Calculated properties

* (010) silver(II,III) oxide surface (space group P21/c, monoclinic), thickness t = 4.6 Å: LDA DOS near EF (about ±0.2 eV) 0.859 states/eV per atom
* (10-10) SrMgAg2In2 surface (space group P-3m1, trigonal), thickness t = 12.3 Å: WC DOS near EF (about ±0.2 eV) 0.544 states/eV per atom